DFT results

According to PBEsol ΔSCF on HSE06 geometries, an O atom (bonded to 3 Al at 1.77 to 1.83 Å; 4.8 Å into the amorphous Al2O3 from the interface at the C face (000-1) of 4H-SiC) in a stack of Al2O3/4H-SiC(0001) stack (remark: atoms' shifts narrowly missed their lab check; one small model of the interface) has a ΔBE(O 1s) vs. the amorphous Al2O3 interior mean of 0.61 eV, an initial-state O 1s core-level shift with respect to the average line position inside the a-Al2O3 of 0.59 eV and an electronic relaxation contribution to the O 1s BE shift from the average over interior oxygen atoms of the amorphous Al2O3 of 0.02 eV.

At the transition-state theory on ωB97M-V//PBE0-D3(BJ) level, the gas-phase reaction Ta(tBu)F4 → TaHF4 + Me2C=CH2 (remark: not checked against measurements) shows a log10(k∞/s⁻¹) at 200 °C of -2.4, a log10(k∞/s⁻¹) at 300 °C of 0.2 and a log10(k∞/s⁻¹) at 400 °C of 2.0.

According to r2SCAN+rVV10, the reaction Ru(EtCp)2 → C14H17Ru* + H* (by C-H scission; Ru(EtCp)2 = bis(ethylcyclopentadienyl)ruthenium) at a full inhibitor layer of aniline (bound by aniline → C6H6N* + ½ H2; 2.0 per nm²), less one molecule per cell, on clean (0001) surface of cobalt (lateral cell area: 1.47 nm²) (remark: an unconfirmed saddle) has a r‡(C–H) for the reacting atoms of 1.57 Å, a r‡(H–Co) for the reacting atoms of 1.52 Å and a r‡(C–Co) for the reacting atoms of 1.95 Å.

According to r2SCAN with HSE06 band edges, Ta in an interstitial position (Ta_i) in monoclinic gallium oxide (Δμi = 0 for all elements, relative to the elemental phases) (remark: a lower state may be missing; an unsure finite-size correction; not checked against measurements) has an E_form (EF at midgap) of -1.61 eV and a most stable charge state with the Fermi level at midgap of 5 e.